DFT results

layered hexagonal (held flat) Al0.67Sc0.33N with Hf on 4.17% of the cation sites and C on 4.17% of the anion sites, stress-free, one quasi-random Al30Sc16Hf2C2N46 cell by HSE06 on r2SCAN+rVV10 geometries (remark: not checked against measurements) -> E_VBM − E_VBM(wurtzite), aligned at the anions 0.80 eV, lowest unoccupied level relative to that of the wurtzite phase, aligned at the anions -0.62 eV
ZrO2:Sr (Pca2₁, 6.25% cation-site substitution, 3.12% of O sites vacant for charge balance), clamped to the polar phase's (001) plane at +2% biaxial strain, in its own lowest orientation, one quasi-random Zr30Sr2O62 cell by r²SCAN (remark: not checked against measurements) -> minimum pseudocubic lattice parameter 5.034 Å, intermediate pseudocubic lattice parameter 5.180 Å, longest edge of the pseudocubic cell 5.416 Å
Ru(0001)-(2×2) with 0.25 ML of O in hcp sites, C atom (bonded to 3 H and Pt; C-Pt 2.14 Å) of intact adsorbed Pt(MeCp)Me3, coverage 0.99 per nm² by r2SCAN ΔSCF on r2SCAN+rVV10 geometries (remark: its lab check passed, but had no case like this; partly dissociated, with a bond stretched by over 18%) -> C 1s core-level binding energy (CLBE, Fermi-level reference, aligned to one measured peak) 283.26 eV
phosphosilicate glass with one P to eight Si (modelled as Si32P4O74), reaction Si-O + CH3OH → Si-OCH3 + H-O of one molecule with one Si-O bond, lowest found in a search over such bonds by r2SCAN+rVV10 (remark: this method missed its lab check on reaction energies; the glass is a bond-switching model) -> overall reaction energy from the free gas molecule and guest-free glass to the product (negative if downhill) -0.67 eV
Nb on Mo's site beside F on S's site in free-standing monolayer 2H-MoS2 by HSE (remark: such sites, shapes and spins missed their lab check) -> q_Bader(Nb), charge state -1 1.80 e, nearest-neighbor distance of the F atom (to Mo) in the -1 charge state 2.13 Å, q_Bader(F), charge state -1 -0.75 e
α-cristobalite SiO2(101) slab bearing 4.9 single silanols (≡Si-OH) per square nanometer of surface, band of the O-H stretch of weakly hydrogen-bonded OH bonded to Si (the higher in wavenumber of 2 such; 4 modes per cell), 1.6 nm² cell by r2SCAN+rVV10 -> average length of the stretching bonds 0.964 Å, Cartesian harmonic force constant k coupling the two atoms along their bond 48.8 eV/Å², H···O hydrogen-bond length 2.54 Å
clean (110) surface of tungsten, band of the W-C stretch of CH bonded to two C and W (mixed with the skeletal bend at CH bonded to two C and W; skeletal bend at C bonded to two C, N and two W; the higher in wavenumber of 2 such; one mode per cell) at the reacting site after the step aniline → NHPh* + H* (aniline dissociates at a bond to H), 1.1 nm² cell by GGA-PBEsol (remark: the product may have lower forms) -> average length of the stretching bonds 2.163 Å
crystalline GaAlAs2 (P-4m2) with 6.8×10²⁰ cm⁻³ of Mg impurities at 6.25% Al-site occupancy, ordered alloy, periodic array of neutral dopants, at the undoped r2SCAN lattice, site symmetry -42m by r²SCAN (remark: not checked against measurements) -> average bond length around Mg 2.542 Å, Mg off-center displacement 0.00 Å, average nearest-neighbor distance of the replaced atom in the undoped crystal 2.454 Å
GaSb in F-43m, no. 216, in hydrostatic tension by r²SCAN -> d_min(Ga–Sb) at peak stress (neighbor pairs of the unstrained lattice) 3.03 Å, largest separation of initially neighbouring gallium and antimony atoms at the highest stress reached 3.03 Å
Ir(EtCp)(chd) adsorbed on Ir(111) precovered with 3.7 NH per nm², 1.61 nm² cell, chd: 1,3-cyclohexadiene by rev-vdW-DF2 (remark: the layer has a lower arrangement that the search missed; the search may have missed a lower arrangement of the layer) -> q_ads (Bader) 0.00 e, ΔWF on adsorption -0.13 eV, highest harmonic wavenumber of the adsorbate 3152 1/cm
freestanding Hf0.5Zr0.5O2 membrane with (111) faces and 5 cation layers, derived from the monoclinic P21/c polymorph, Hf and Zr in alternate planes, with 4 HF taken up on each face per 49 Å² cell by one-shot HSE06 on r2SCAN+rVV10 orbitals and geometries (remark: not checked against measurements; sensitive to the arrangement of H; the k-mesh can miss a band edge) -> electron affinity (EA) at the higher-vacuum-level face 3.06 eV, electron affinity (E_vac − EC), lower-E_vac surface 3.01 eV
Si3H8(ads) → SiH3SiHSiH3(ads) + H(ads) on NbSi2(10-12) (Si termination, Br precoverage 6.5 nm⁻²), 1.53 nm² cell by harmonic transition-state theory on r2SCAN+rVV10//rev-vdW-DF2 (remark: the same calculation in rev-vdW-DF2 missed its lab check on clean surfaces' barriers; the surface itself rearranges; an adsorbed state may be short-lived; the layer rearranges into a higher form than its reference, and a lower one may exist; the barrier may be far too high, as the top wasn't joined to the reactant; getting through the layer probably has a higher barrier; no saddle, as the path falls straight to the products) -> log10 of the forward rate coefficient in s⁻¹ at 200 °C -0.8, log10 of the forward rate coefficient in s⁻¹ at 300 °C 1.2, log10 of the forward rate coefficient in s⁻¹ at 400 °C 2.5